First-principles data

| Crystal | Space group | System | Theory | Result | measured |
|---|---|---|---|---|---|
| HfNAt | Pmmn | - | PET-MAD-S 1.6+D3(BJ) (machine-learned potential) | G$_{H}$ 28.48 GPa; isotropic Young's modulus in the Voigt–Reuss–Hill (VRH) scheme 69.94 GPa; ν$_{VRH}$ 0.228 | - |
| 21R-SiC | R3m | -3% uniaxial strain along [1-100], other dimensions held | GFN1-xTB (tight binding) | calculated direct gap E$_{g}$,dir 2.921 eV | unstrained SiC (3C, F-43m): smallest direct gap 6.0 eV (298 K) |